When Na2ZnPH (space group P21/m) is calculated with r2SCAN+D3(BJ)-ATM, the formation energy is -0.44 eV per atom.
When Sr4AsP3F4 (space group Cm) is calculated with MS1 (remark: doubtful: it includes the strain energy of another functional's geometry), the formation energy is -2.36 eV per atom.
When Fe3GaSi2 (space group P6/mmm) is calculated with DFT (LDA) (remark: doubtful: it includes the strain energy of another functional's geometry), the formation energy is -0.40 eV per atom.
When Hg2Zn6SeSTe6 (space group Cm) is calculated with N12, the formation energy is -0.35 eV per atom.
When SrCaCdP2 (space group Cmc21) is calculated with DFT (PBEsol), the formation energy is -0.96 eV per atom.
We ran r2SCAN+rVV10 on Ta2NbMoTe8 (space group Imm2) and found that its formation energy is -0.40 eV per atom.
We ran PET-MAD-S 1.6 (machine-learned potential) on Ag3Hg2In3Te4Se4 (space group P2) and found that its formation energy is -0.39 eV per atom.
We ran DFT (r2SCAN) on Cu2Al2Se3Te (space group C2) and found that its formation energy is -0.66 eV per atom.
We ran r2SCAN+SOC on VMo3 (space group Immm) and found that its formation energy is -0.11 eV per atom.
When IrNi2CuAl4 (space group Pmm2) is calculated with hybrid DFT (HSE06), the formation energy is -0.71 eV per atom.
We ran PET-OMAD-S (machine-learned potential) on CaMgCu2P2 (space group P-3m1) and found that its formation energy is -0.69 eV per atom.
When FeIr2Rh (space group I-4m2) is calculated with DFT (PBEsol), the formation energy is -0.05 eV per atom.
When AgCu5 (space group P4/mmm) is calculated with DFT (PBEsol), the formation energy is 0.05 eV per atom.
We ran DFT (PBEsol) on Mo12NiPtGa2 (space group Fm-3) and found that its formation energy is -0.12 eV per atom.
When Mg2OsRuO8 (space group P2) is calculated with MACE-MPA-0 (machine-learned potential), the formation energy is -1.66 eV per atom.
When β-LiSn (space group I41/amd) is calculated with DFT (PBEsol), the formation energy is -0.37 eV per atom. Measurements on LiSn (ζ) find a formation enthalpy of -70.2 kJ/mol, or -0.364 eV/atom.
We ran DFT (r2SCAN) on CrGeO4 (space group I41md) and found that its formation energy is -1.98 eV per atom.
When Ba3VO6 (space group Cmc21) is calculated with DFT (LDA) (remark: doubtful: it includes the strain energy of another functional's geometry), the formation energy is -2.99 eV per atom.
When Ti5W (space group Cmmm) is calculated with r2SCAN+SOC, the formation energy is 0.05 eV per atom.
We ran optPBE-vdW on Co2CrS4 (space group P-42m) and found that its formation energy is -0.59 eV per atom.
We ran TM on Ti2V3Si4 (space group P21/c) (remark: doubtful: it includes the strain energy of another functional's geometry) and found that its formation energy is -0.85 eV per atom.
When LaTiO3 (space group C2/m) is calculated with DFT (PBEsol), the formation energy is -3.27 eV per atom.
We ran SOGGA11 on Ba3SrAu8Al4Sn4 (space group I4mm) and found that its formation energy is -0.68 eV per atom.
We ran hybrid DFT (HSE06) on HfTiN2 (space group P63/mmc) (remark: doubtful: it includes the strain energy of another functional's geometry) and found that its formation energy is -1.77 eV per atom.